First-principles data

β-Ga2O3 (C2/m, No. 12), Fe substituting for Ga adjacent to F substituting for O, charge 0, spin 2, on the O site with 3 Ga at a mean 1.91 Å and the Ga site with 6 O at a mean 2.00 Å, about C1 symmetry, nucleus: Ga with 4 O at 1.81 to 1.86 Å, 3.37 Å from the atom with the most spin by PBEsol on HSE06 geometries -> quadrupole coupling eQVzz/h of ⁶⁹Ga 16.9 MHz, net spin on the atom (in its Voronoi cell) 0.007 electrons
wurtzite GaN, In substituting for Ga adjacent to Fe substituting for Ga, charge +1, spin 2, about Cs symmetry, nucleus: Ga with 4 N at 1.94 to 1.98 Å, 3.17 Å from the atom with the most spin, mean of 2 alike by PBEsol on HSE06 geometries -> quadrupole coupling eQVzz/h of ⁶⁹Ga 11.5 MHz, net spin on the atom (in its Voronoi cell) 0.012 electrons